First-principles data

r2SCAN predicts that PbMoF6 (lead molybdenum fluoride) in No. 148 has a heat of formation of -2.63 eV/atom.
PBEsol predicts that Y3Sc2GaN6 (yttrium scandium gallium nitride) in No. 25 (remark: doubtful: the gap is so narrow that the bands may be inverted) has an effective mass of electrons of 0.18 mₑ.
When ZrMo2 (Fd-3m) is measured, the band gap is 0 eV (Laves, a metal, no gap). PBEsol predicts that ZrMo2 Laves phase has a calculated E_gap of 0.00 eV.
rev-vdW-DF2 predicts that Te2Se in P63mc (-1.5% uniaxial strain along [0001]) (remark: doubtful: the gap is so narrow that the bands may be inverted) has an effective mass of electrons of 0.08 mₑ.